evGW0@PBEsol gives C2Cl4N3P [#63] (pressure: 4 GPa) a computed Eg of 5.68 eV. LDA gives B2 WMo [Pm-3m] (+2% biaxial strain in the (001) plane) a computed Eg of 0.00 eV. TM gives SnGeSTe [#6] (-1.5% [010] uniaxial strain) a computed Eg of 0.40 eV. HSE06 predicts that HfVMo2N2 [Amm2] has a computed Eg of 0.00 eV. PBEsol predicts that CoRhMnSi [#216] has a computed Eg of 0.00 eV. HSE06 predicts that Mo2AgLuO8 [#164] has a computed Eg of 5.06 eV. Experimentally, Mo2AgLuO8 (scheelite-type, I41/a) has a band gap of 3.08 eV. GW (G₀W₀@r2SCAN) gives ordered Ta1.5Nb0.5O5 [#8] (+0.8% equibiaxial strain in (001)) a computed Eg of 3.17 eV. LDA gives Al2Ti5C3 MAX phase (+2% equibiaxial strain in (11-20)) a computed Eg of 0.00 eV. r2SCAN gives MgCdSeTe [R3m] (-1% biaxial strain in the (10-10) plane) a computed Eg of 1.51 eV. HSE06 gives neodymium zirconate [#12] (at the lattice parameters of Gd2Zr2O7) a computed Eg of 4.72 eV. r2SCAN predicts that GaIn4AsSb4 [#44] (+1.6% equibiaxial strain in (001)) has a computed Eg of 0.00 eV. HSE06 predicts that Hg4Mg2SSe5 [#156] (ε_biax = -3% in the (0001) plane, all other strains zero) has a computed Eg of 0.51 eV. PBEsol predicts that Ni4MnY [#216] has a computed Eg of 0.00 eV. HSE06 gives Ga4InP3Sb2 [#44] (+1.6% [001] uniaxial strain) a computed Eg of 0.69 eV. LDA predicts that CdPbS2 [#156] has a computed Eg of 1.06 eV. r2SCAN+SOC predicts that SnGaIrCa [#36] has a computed Eg of 0.00 eV.